{"formula": "MnVP2Br2", "sg": "Pm, monoclinic", "xc": "MS2", "net spin moment [Bohr magnetons per atom]": 0.52}
{"formula": "CrNiC2O6", "sg": "R-3, rhombohedral", "xc": "PBE", "net spin moment [Bohr magnetons per atom]": 0.20}
{"formula": "titanium tantalum vanadium sulfide (Ti2TaVS8)", "sg": "Cmm2, orthorhombic", "case": "+0.5% biaxial strain in the (100) plane", "xc": "PBE", "net spin moment [Bohr magnetons per atom]": 0.13}
{"formula": "ordered CrICl0.5Br1.5", "case": "two-dimensional (2D) nanosheet, +0.5% biaxial strain in its plane", "xc": "SCAN", "net spin moment [Bohr magnetons per atom]": 0.75}